At the B2GP-PLYP-D3(BJ)//ωB97X-D3(BJ) level, gaseous NbO2Cl (name: chlorodioxoniobium) (remark: not checked against measurements) shows an IP_ad of 10.88 eV, an EA (vertical) of 2.11 eV, an adiabatic electron affinity (EA_a) of 2.33 eV and a vertical detachment energy of the anion of 2.40 eV.